DFT results

We ran DFT-r2SCAN on In4N3As [P3m1] (-3.6% uniaxial strain along [0001]) (remark: doubtful: the k-mesh, or the interpolation on it, may be too coarse) and found that its minimum first-shell distance around In is 2.144 Å and its maximum first-shell In–neighbour separation r_max is 2.221 Å.
When As₂In₄NP [#8] is calculated with DFT-r2SCAN, the minimum first-shell distance around In is 2.228 Å and the maximum first-shell In–neighbour separation r_max is 2.568 Å.